compound; symmetry; system; method; remark; hole mass (harmonic mean over directions) [m_e]
ferroelectric NbLiO3; -; -; r²SCAN; doubtful; 1.931
SnZrS3Te; #3; superlattice with a 2 + 2 repeat; r²SCAN; -; 2.538